## LaTiAl2O6 (R32)
MACE-MPA-0 (machine-learned potential) results
volume per atom: 10.4 Å^3/atom

## SrAl₂ZrO₆ (R32, no. 155), under an applied pressure of 4 GPa
GGA-PBEsol results
unit-cell edge length a: 5.220 Å
c lattice constant: 12.61 Å
density ρ: 5.505 g cm⁻³
average nearest-neighbor distance ⟨dNN⟩: 1.940 Å
minimum first-shell distance around O: 1.840 Å
d_max from O to its first coordination shell: 2.060 Å

## TiWAl₆ (Cmmm, no. 65)
r²SCAN results
volume per atom: 15.1 Å^3/atom

## CrO3 (Ama2), -3.6% biaxial strain in the (001) plane, other dimensions held
PBE+D3(BJ) results
remark: doubtful: the k-points may have missed a band edge, or a crossing of bands
me*: 5.46 m_0

## Sr₂Pb₂O₃S (Fmm2, no. 42), biaxially strained by +0.8% in the (001) plane
rev-vdW-DF2 results
E_strain: 0.645 meV atom⁻¹
average of the two in-plane principal stresses (tension taken as positive): 0.677 GPa

## WMo3Se8 (Pm)
rev-vdW-DF2 results
density of states within about 0.4 eV of the Fermi energy: 0.286 states/eV per atom

## WMoSe₂Te₂ (P3m1, no. 156), biaxially strained by +1.5% in the (0001) plane
PBE+D3(BJ) results
remark: doubtful
static dielectric constant κ: 16.7

## 1T-tantalum diselenide, biaxially strained by +2% in the (0001) plane
rev-vdW-DF2 results
unit-cell edge length a: 3.539 Å
c lattice constant: 6.198 Å
density ρ: 8.373 g cm⁻³
average nearest-neighbor distance ⟨dNN⟩: 2.617 Å
minimum first-shell distance around Ta: 2.617 Å
d_max from Ta to its first coordination shell: 2.617 Å
measured: unstrained TaSe2 (1T, P-3m1): density 8.569 g/cm³; unstrained TaSe2 (CdI2 type, P-3m1): a = 3.48 Å